PBEsol run on Au2Cu3 [Immm], (001) surface, 14.6 Å film finished: density of states within about 0.2 eV of the Fermi level = 0.299 states/eV per atom
r2SCAN+SOC run on Co₂Fe₃ [#139] finished: density of states within about 0.2 eV of the Fermi level = 0.422 states/eV per atom, largest spin moment on one atom = 2.965 μB, largest orbital moment on one atom, in size = 0.059 μB
r2SCAN+SOC run on NbZr₂HfN₄ [#166], (112̄0) surface plane, 4.8 Å slab finished: density of states within about 0.2 eV of the Fermi level = 0.624 states/eV per atom
optB88-vdW run on Mn₂SrC₂ [#139], (100) surface plane, 3.5 Å slab finished: density of states within about 0.2 eV of the Fermi level = 0.516 states/eV per atom, spin polarisation near the Fermi level = 6.38 %, largest spin moment on one atom = 1.293 μB
LDA run on Zr₂HfCN₂ [#139], (110) surface plane, 11.4 Å slab finished: density of states within about 0.2 eV of the Fermi level = 0.275 states/eV per atom
PBEsol run on NbScB₃ [#63], (001) surface plane, 9.3 Å slab finished: density of states within about 0.2 eV of the Fermi level = 0.375 states/eV per atom
AM05 run on Bi₂Pd₅Sr, film with its surfaces parallel to the (001) planes, ~12 Å thick, indexed on the ordered crystal's axes, outermost Bi replaced by Sb finished: density of states within about 0.2 eV of the Fermi level = 0.721 states/eV per atom
r2SCAN run on Sn₂InPd₂RhY₃ [#38], (010) surface plane, 19.9 Å slab (remark: doubtful) finished: density of states within about 0.2 eV of the Fermi level = 0.410 states/eV per atom
HSE06 run on AgSO₄ [#82], (100) surface plane, 5.9 Å slab finished: density of states within about 0.2 eV of the Fermi level = 0.417 states/eV per atom
LDA run on Sc2Co2Si [Immm] finished: density of states within about 0.2 eV of the Fermi level = 0.932 states/eV per atom
HSE06 run on InAgSr₃ [#63], (001) surface plane, 5.6 Å slab (remark: doubtful) finished: density of states within about 0.2 eV of the Fermi level = 0.749 states/eV per atom
HISS run on Y6Al2O [Fm-3m], (111) surface, 21.8 Å film finished: density of states within about 0.2 eV of the Fermi level = 0.799 states/eV per atom
r2SCAN run on Zn4Al [R-3m], (0001) surface, 10.9 Å film finished: density of states within about 0.2 eV of the Fermi level = 0.299 states/eV per atom
vdW-DF-cx run on CaHf2Ir2 [I4/mmm], (100) surface, 8.8 Å film finished: density of states within about 0.2 eV of the Fermi level = 0.794 states/eV per atom
vdW-DF2 run on CuMoTi₂ [#123], (110) surface plane, 8.9 Å slab finished: density of states within about 0.2 eV of the Fermi level = 1.042 states/eV per atom
N12 run on InRhRuTi [#216], (110) surface plane, 4.4 Å slab finished: density of states within about 0.2 eV of the Fermi level = 0.724 states/eV per atom